formula	symmetry	system	method	remark	result
lanthanum gold zinc silicide La2AuZnSi2	P-6m2, hexagonal	neutral Au vacancy (V(Au)), 24-atom supercell, elemental reference states	HSE06	doubtful: it includes the strain energy of another functional's geometry	defect formation energy 2.18 eV
intermetallic Ni6AuIn4Bi	P-6m2, hexagonal	-	vdW-DF	-	density of states within about 0.4 eV of the Fermi level 0.569 states/eV per atom
Y3ScC2Se2	P3m1	(11-20) surface, 7.3 Å film	PET-MAD-S 1.6 (machine-learned potential)	-	surface energy 1.33 J/m2
lead hexafluorozirconate (PbZrF6)	Cmme, orthorhombic	(110) surface plane, 6.2 Å slab	r2SCAN+rVV10	-	surface energy 0.52 J/m2
magnesium boride Mg2B	P-3m1, trigonal	(11-20) surface plane, 7.8 Å slab	rVV10	-	work function 3.88 eV
Mo2VReTe8	Imm2	neutral Te vacancy (site 2 of 4), 24-atom cell	r2SCAN	doubtful: the moment doesn't fit the electron count, so bands are partly filled on this k-mesh	net spin moment of the cell 1.374 μB; largest spin moment on one atom 1.011 μB
ditungsten trinitride (W2N3)	P6_3/mmc, hexagonal	atomically thin sheet, N = 2 layers	LDA	-	density of states within about 0.2 eV of the Fermi level 0.423 states/eV per atom
AsCd3I3	Pm, monoclinic	-	r2SCAN	-	lattice constant a 7.460 Å; lattice constant b 4.560 Å; lattice constant c 7.839 Å
ScFeSi	I4/mmm	(100) surface, 9.6 Å film	PBEsol	-	surface energy 2.33 J/m2
lithium silver carbide LiAgC2	P-6m2, hexagonal	(11-20) surface plane, 9.4 Å slab	HLE16	-	theoretical smallest direct gap 3.311 eV
Nb2CuC	P63/mmc	Mo substituting for Nb, 1 in 16	HSE06	-	density of states within about 0.4 eV of the Fermi level 0.489 states/eV per atom
wurtzite magnesium telluride	-	Fe substitutional on Mg (Fe(Mg)), 1 out of 24	PBEsol	-	net spin moment of the cell 4 μB; largest spin moment on one atom 3.257 μB
intermetallic Hf2Ni4ZnIn	-	(10-10)-oriented film, ~7 Å thick, outermost Ni replaced by Co	r2SCAN	-	work function 4.19 eV
Al2TeSe	-	sheet	revTPSS	-	electron affinity 3.29 eV
titanium copper antimonide TiCuSb	I4/mmm, tetragonal	(100) surface plane, 11.6 Å slab	r2SCAN+SOC	doubtful: it includes the strain energy of another functional's geometry	surface energy 1.23 J/m2
intermetallic TiV2Mn	Immm, orthorhombic	-	mBEEF	-	volume 13.2 Å³/atom
ordered Ga0.75Al0.25P0.5As0.5	P-4m2, tetragonal	Be substitutional on Al (Be(Al)), 1 out of 4	r2SCAN	-	lattice constant a 3.903 Å; lattice constant c 11.11 Å; mean distance from the doped site to its 4 nearest neighbours 2.229 Å; change in volume per atom -1.763 %
silver carbonate (Ag2CO3)	P2_1/m, monoclinic	Be substitutional on C (Be(C)), 1 out of 6	PBEsol	-	substitution energy -0.39 eV
intermetallic MgPdGa	P-62m, hexagonal	(10-10) surface plane, 14.9 Å slab	vdW-DF-cx	-	density of states within about 0.2 eV of the Fermi level 0.342 states/eV per atom
indium gallium aluminum arsenide In4GaAlAs6	C222, orthorhombic	-	HSE06	-	theoretical widest gap near the Fermi level 0.831 eV; theoretical gap between filled and empty levels 0.831 eV
W2Mo3	-	(110) film, about 9 Å thick	PBEsol	-	density of states within about 0.2 eV of the Fermi level 0.817 states/eV per atom
intermetallic CoNi5	P4/mmm, tetragonal	-	LDA	doubtful: it includes the strain energy of another functional's geometry	energy of formation 0.01 eV/atom
intermetallic TiAu4	C2/m, monoclinic	Cd substitutional on Au (Cd(Au)), 1 out of 24	HSE06	-	substitution energy 0.52 eV
Sb12P2Se14Te7	P1	middle pair	r2SCAN+D3(BJ)	-	interaction energy of the pair (negative for attraction) 0.032 eV